Calculated properties

DFT-r2SCAN predicts that the (110) surface of Nb2Mo (I4/mmm) has a surface energy of 2.53 J/m2. DFT-r2SCAN predicts that the (100) face of CaFe2O4-type calcium gallate has a surface energy of 1.47 J/m2. DFT-r2SCAN gives the (010) face of beta-gallium oxyhydroxide a surface energy of 0.71 J/m2. DFT-r2SCAN predicts that the (110) face of Zr$_6$Cu$_{16}$Al$_7$ (Fm$\bar{3}$m, No. 225) has a surface energy of 1.93 J/m2. DFT-r2SCAN gives the (100) surface of CaCu2O2 (I41/amd) a surface energy of 0.76 J/m2. DFT-r2SCAN gives the (101) face of RaCu$_2$O$_2$ (I4$_1$/amd, No. 141) a surface energy of 0.77 J/m2. DFT-r2SCAN gives the (103) face of Cd$_4$OS$_3$ (I$\bar{4}$2m, No. 121) a surface energy of 0.65 J/m2. DFT-r2SCAN predicts that the (001) face of HfMoN (P4/nmm, No. 129) has a surface energy of 1.57 J/m2.